compound, case, functional, remark, ⁶⁷Zn quadrupole coupling constant (C_Q) [MHz]
"In-Ga-Zn oxide (amorphous, 5:1:6 metal atomic ratio)", "Zn atom (bonded to 4 O; 3.24 Å from the defect) at an O vacancy (charge +2; the missing O was bonded to 2 In and 2 Zn; nearest metals Zn at 2.1 Å, In at 2.2 Å, In at 2.3 Å, Zn at 2.4 Å and Zn at 3.2 Å)", LAK on r2SCAN geometries, such values missed their lab check; a learned potential made the glass, 18.7